Computed values

Crystal, System, Method, Remark, Result
"(Ba, Ta) co-doped monoclinic Hf₀.₅Zr₀.₅O₂ (P21/c) with 3.12% Ba and 6.25% Ta on the cation sites", "0 GPa, Zr₁₅Hf₁₄Ta₂BaO₆₄ quasirandom supercell, single configuration", r2SCAN+rVV10, -, "average low-frequency dielectric constant at constant strain 19.8; minimum principal static dielectric constant (clamped, constant strain) 15.8; intermediate principal static dielectric constant (strain-clamped) 21.0; largest principal static dielectric constant at fixed strain 22.5"
monoclinic (P21/c) ZrO2 with Zn on 3.12% of the cation sites and compensating vacancies on 1.56% of the O sites, "clamped to the polar phase's (001) plane at +2% biaxial strain, in its own lowest orientation, one quasi-random Zr31ZnO63 cell", DFT-LDA, not checked against measurements, "average low-frequency dielectric constant at constant strain 19.2; static out-of-plane κ at fixed strain, long and twofold axes in the film plane 21.6; ε_∞ (mean) 5.22; minimum principal static dielectric constant (clamped, constant strain) 16.3; intermediate principal static dielectric constant (strain-clamped) 19.6; largest principal static dielectric constant at fixed strain 21.6"
t-HfO₂:Ho (P42/nmc) with 18.8% Ho on the cation sublattice and 4.69% charge-compensating V_O on the O sublattice, "0 GPa, Hf₂₆Ho₆O₆₁ quasirandom supercell, single configuration", DFT-LDA, "the same calculation in r2SCAN+rVV10 missed its lab check; the tetragonal cell is distorted, and is tetragonal only on average; linear only in small fields; nearer to cubic than to tetragonal", "average low-frequency dielectric constant at constant strain 29.8; minimum principal static dielectric constant (clamped, constant strain) 24.7; intermediate principal static dielectric constant (strain-clamped) 30.4; largest principal static dielectric constant at fixed strain 34.3"
KNbO₃ with the perovskite structure, "(111) epilayer, in-plane strain -2%, space group R3m, pseudocubic a ≤ b ≤ c, monodomain, strain clamped, T = 0 K", DFT-LDA, "the same calculation in r2SCAN+rVV10 missed its lab check; the cell is polar, so this may be a frozen ferroelectric's response", mean static dielectric constant ε_0 95.4; zero-frequency dielectric constant for E ⊥ film plane 73.5; static dielectric constant ε_0 in the a direction 95.4; static permittivity ε_b 95.4; static dielectric constant along c 95.4
perovskite BaZrO3 with 2 Y for Ba and 1 Ba vacancy in 8 formula units, "lowest arrangement found, stress-free, space group Pmm2, pseudocubic axes a ≤ b ≤ c, single domain at 0 K and fixed strain", DFT-LDA, the same calculation in r2SCAN+rVV10 missed its lab check, mean static dielectric constant ε_0 29.3; static dielectric constant ε_0 in the a direction 27.8; static permittivity ε_b 28.9; static dielectric constant along c 31.3
"(Si, Ti) co-doped monoclinic HfO₂ (P21/c) with 6.25% Si and 6.25% Ti on the cation sites", "0 GPa, Hf₂₈Si₂Ti₂O₆₄ quasirandom supercell, single configuration", GGA-PBEsol, a more distorted form of the stress-free monoclinic phase is lower, "average low-frequency dielectric constant at constant strain 20.1; minimum principal static dielectric constant (clamped, constant strain) 16.5; intermediate principal static dielectric constant (strain-clamped) 20.2; largest principal static dielectric constant at fixed strain 23.5"
tetragonal (P42/nmc) ZrO2 with Eu on 12.5% of the cation sites and compensating vacancies on 3.12% of the O sites, "stress-free, one quasi-random Zr28Eu4O62 cell", DFT-LDA, "the same calculation in r2SCAN+rVV10 missed its lab check; the cell is held, and may deform if free", "average low-frequency dielectric constant at constant strain 35.6; minimum principal static dielectric constant (clamped, constant strain) 27.6; intermediate principal static dielectric constant (strain-clamped) 37.0; largest principal static dielectric constant at fixed strain 42.2"
"Al-doped m-Hf₀.₂₅Zr₀.₇₅O₂ (P21/c), 12.5 cat% Al, with 3.12% compensating O vacancies", "0 GPa, Zr₂₁Hf₇Al₄O₆₂ quasirandom supercell, single configuration", r2SCAN+rVV10, -, "average low-frequency dielectric constant at constant strain 18.9; minimum principal static dielectric constant (clamped, constant strain) 15.7; intermediate principal static dielectric constant (strain-clamped) 20.3; largest principal static dielectric constant at fixed strain 20.8"
"(Ge, Ce)-codoped t-Hf₀.₅Zr₀.₅O₂ (P42/nmc) with dopants on 6.25% and 6.25% of cation sites, respectively", "0 GPa, Hf₁₄Zr₁₄Ge₂Ce₂O₆₄ quasirandom supercell, single configuration", r2SCAN+rVV10, this method missed its lab check; functionals disagree widely, "average low-frequency dielectric constant at constant strain 32.4; minimum principal static dielectric constant (clamped, constant strain) 27.6; intermediate principal static dielectric constant (strain-clamped) 31.5; largest principal static dielectric constant at fixed strain 38.0"
polar orthorhombic (Pca21) HfO2 with N on 3.12% of the anion sites and compensating vacancies on 1.56% of the O sites, "(001) film at 0% biaxial strain, Hf32O61N2 cell", r2SCAN meta-GGA, not checked against measurements, "average low-frequency dielectric constant at constant strain 21.4; low-frequency dielectric constant along the growth direction at constant strain 22.2; ε_∞ (mean) 4.78; long-axis (a) static dielectric constant, strain-clamped 19.3; κ along b (static, fixed strain) 22.7; static relative permittivity ε_r along the polar c-axis at constant strain 22.2"
"(La, P)-codoped t-HfO₂ (P42/nmc) with dopants on 3.12% and 3.12% of cation sites, respectively", "0 GPa, Hf₃₀LaPO₆₄ quasirandom supercell, single configuration", GGA-PBEsol, "the same calculation in r2SCAN+rVV10 missed its lab check; the tetragonal cell is distorted, and is tetragonal only on average; linear only in small fields", "average low-frequency dielectric constant at constant strain 40.5; minimum principal static dielectric constant (clamped, constant strain) 23.0; intermediate principal static dielectric constant (strain-clamped) 47.9; largest principal static dielectric constant at fixed strain 50.6"
monoclinic ZrO₂ (P21/c) in which aluminum takes 12.5% of the metal sites by successively filling neighboring metal planes normal to the polar phase's c axis and is compensated by vacancies at 3.12% of the oxygen positions, "Zr₂₈Al₄O₆₂ periodic cell, no epitaxial constraint, relaxed lattice", DFT-LDA, -, "average low-frequency dielectric constant at constant strain 18.6; minimum principal static dielectric constant (clamped, constant strain) 16.0; intermediate principal static dielectric constant (strain-clamped) 18.4; largest principal static dielectric constant at fixed strain 21.4"
polar orthorhombic (Pca21) HfO2 with Sr on 3.12% of the cation sites and Mo on 3.12% of the cation sites, "stress-free, one quasi-random Hf30SrMoO64 cell", GGA-PBEsol, -, "average low-frequency dielectric constant at constant strain 24.1; long-axis (a) static dielectric constant, strain-clamped 21.5; κ along b (static, fixed strain) 26.4; static relative permittivity ε_r along the polar c-axis at constant strain 24.5"
t-Hf₀.₅Zr₀.₅O₂ (P42/nmc) with 1.56% C on the anion sites and 1.56% compensating O vacancies (per O site), "0 GPa, Hf₁₆Zr₁₆CO₆₂ quasirandom supercell, single configuration", DFT-LDA, "the same calculation in r2SCAN+rVV10 missed its lab check; the cell is held, and may deform if free", "average low-frequency dielectric constant at constant strain 45.9; minimum principal static dielectric constant (clamped, constant strain) 20.4; intermediate principal static dielectric constant (strain-clamped) 56.1; largest principal static dielectric constant at fixed strain 61.3"
"P21/c Hf₀.₅Zr₀.₅O₂ co-doped with 3.12% Al and 3.12% Gd on the cation sublattice, charge-compensated by vacancies on 1.56% of O sites", "0 GPa, Hf₁₅Zr₁₅AlGdO₆₃ quasirandom supercell, single configuration", r2SCAN+rVV10, -, "average low-frequency dielectric constant at constant strain 18.5; minimum principal static dielectric constant (clamped, constant strain) 15.6; intermediate principal static dielectric constant (strain-clamped) 19.5; largest principal static dielectric constant at fixed strain 20.3"
a (111) superlattice of perovskite CaTiO3 and CaHfO3, "2 and 2 cation planes in turn, stress-free, space group Pc, pseudocubic axes a ≤ b ≤ c, single domain at 0 K and fixed strain", DFT-LDA, the same calculation in r2SCAN+rVV10 missed its lab check; r2SCAN+rVV10 overestimates undoped CaTiO3's permittivity, mean static dielectric constant ε_0 57.4; static dielectric constant perpendicular to the layers 50.6; static dielectric constant ε_0 in the a direction 63.8; static permittivity ε_b 54.2; static dielectric constant along c 54.2
"(Sr, Nb)-codoped t-ZrO₂ (P42/nmc) with dopants on 6.25% and 12.5% of cation sites, respectively", "0 GPa, Zr₂₆Nb₄Sr₂O₆₄ quasirandom supercell, single configuration", r2SCAN meta-GGA, "the same calculation in r2SCAN+rVV10 missed its lab check; the tetragonal cell is distorted, and is tetragonal only on average; linear only in small fields", "average low-frequency dielectric constant at constant strain 37.7; minimum principal static dielectric constant (clamped, constant strain) 19.6; intermediate principal static dielectric constant (strain-clamped) 41.9; largest principal static dielectric constant at fixed strain 51.7"
"(La, P) co-doped monoclinic HfO₂ (P21/c) with 6.25% La and 6.25% P on the cation sites", "0 GPa, Hf₂₈La₂P₂O₆₄ quasirandom supercell, single configuration", GGA-PBEsol, -, "average low-frequency dielectric constant at constant strain 19.2; minimum principal static dielectric constant (clamped, constant strain) 16.1; intermediate principal static dielectric constant (strain-clamped) 18.2; largest principal static dielectric constant at fixed strain 23.2"
perovskite-phase CaTiO₃ with 1 scandium substituted for titanium and 1 hydrogen interstitial for every 8 formula units, "minimum-energy configuration among those sampled, fully optimized, P1 symmetry, a ≤ b ≤ c in pseudocubic notation, monodomain, clamped-cell response at 0 K", r2SCAN+rVV10 with PBEsol's Born charges and ε∞, "this method missed its lab check; the cell is polar, so this may be a frozen ferroelectric's response; r2SCAN+rVV10 overestimates undoped CaTiO3's permittivity", mean static dielectric constant ε_0 101; static dielectric constant ε_0 in the a direction 92.1; static permittivity ε_b 154; static dielectric constant along c 55.5
Zn/La co-doped BaTiO₃ perovskite (1 Zn replacing Ti and 2 La replacing Ba per 8 f.u.), "most stable configuration found, fully relaxed cell, monoclinic Cm, pseudocubic a ≤ b ≤ c, monodomain, constant strain, T = 0 K", DFT-LDA, "the same calculation in r2SCAN+rVV10 missed its lab check; a very soft mode makes the permittivity uncertain along one axis; the cell is polar, so this may be a frozen ferroelectric's response", mean static dielectric constant ε_0 229; static dielectric constant ε_0 in the a direction 560; static permittivity ε_b 65.6; static dielectric constant along c 65.6
"Eu-doped m-HfO₂ (P21/c), 18.8 cat% Eu, with 4.69% compensating O vacancies", "0 GPa, Hf₂₆Eu₆O₆₁ quasirandom supercell, single configuration", r2SCAN+rVV10, -, "average low-frequency dielectric constant at constant strain 17.2; minimum principal static dielectric constant (clamped, constant strain) 15.1; intermediate principal static dielectric constant (strain-clamped) 17.7; largest principal static dielectric constant at fixed strain 18.6"
anatase TiO2 with 1 Zn for Ti and 2 Ta for Ti in 16 formula units, "lowest arrangement found, stress-free, space group P-4m2, the ideal anatase cell's axes a ≤ b, single domain at 0 K and fixed strain", r2SCAN+rVV10 with PBEsol's Born charges and ε∞, this method missed its lab check, mean static dielectric constant ε_0 45.5; static dielectric constant ε_0 in the a direction 56.0; static permittivity ε_b 56.0; static dielectric constant along c 24.5
Pb-doped BaTiO₃ perovskite (4 Pb replacing Ba per 8 f.u.), "monodomain at 0 K and constant strain, one unstressed quasi-random configuration, SG P42mc, pseudocubic lattice parameters a ≤ b ≤ c", r2SCAN+rVV10 with PBEsol's Born charges and ε∞, "this method missed its lab check; the cell is polar, so this may be a frozen ferroelectric's response", mean static dielectric constant ε_0 122; static dielectric constant ε_0 in the a direction 169; static permittivity ε_b 169; static dielectric constant along c 26.8
"strontium-doped tetragonal ZrO₂ (P42/nmc), 3.12% of cation sites, with O vacancies on 1.56% (compensating) plus 3.12% (uncompensated) of O sites", "0 GPa, Zr₃₁SrO₆₁ quasirandom supercell, single configuration", DFT-LDA, the same calculation in r2SCAN+rVV10 missed its lab check, "average low-frequency dielectric constant at constant strain 43.7; minimum principal static dielectric constant (clamped, constant strain) 23.0; intermediate principal static dielectric constant (strain-clamped) 53.7; largest principal static dielectric constant at fixed strain 54.3"